Calculated properties

compound  space group  theory  remark  alloy formation enthalpy from the P63/mcm parent compounds InB₂N₃ and InGa₂N₃ [meV per atom]
In₂Ga₃BN₆  #174  MACE-MPA-0 (machine-learned potential)  doubtful: it includes the strain energy of another functional's geometry  78.98
In2GaB3N6  P-6  DFT-LDA  doubtful: it includes the strain energy of another functional's geometry  119.5